{"compound": "1L-GeS in the SnS-type phase", "system": "at +2% strain along the armchair axis with the other axis held, relaxed from a polar start", "method": "PBEsol", "remark": "not checked against measurements", "armchair 2D stress σac (positive = tensile) [N/m]": 0.45, "2D stress in the zigzag direction (tensile positive) [N/m]": 0.53}
{"compound": "1L-GeSe in the SnS-type phase", "system": "at +2% strain along the armchair axis with the other axis held, relaxed from a polar start", "method": "r²SCAN", "remark": "not checked against measurements", "armchair 2D stress σac (positive = tensile) [N/m]": 0.29, "2D stress in the zigzag direction (tensile positive) [N/m]": 0.32}
{"compound": "an SnS-type monolayer of SnTe", "system": "at +4% strain along the armchair axis with the other axis held, relaxed from a polar start", "method": "r²SCAN", "remark": "not checked against measurements", "armchair 2D stress σac (positive = tensile) [N/m]": 0.52, "2D stress in the zigzag direction (tensile positive) [N/m]": 0.55}
{"compound": "SnS-type phase of monolayer SnS", "system": "at +2% strain along the armchair axis with the other axis held, relaxed from a polar start", "method": "PBEsol", "remark": "not checked against measurements", "armchair 2D stress σac (positive = tensile) [N/m]": 0.49, "2D stress in the zigzag direction (tensile positive) [N/m]": 0.39}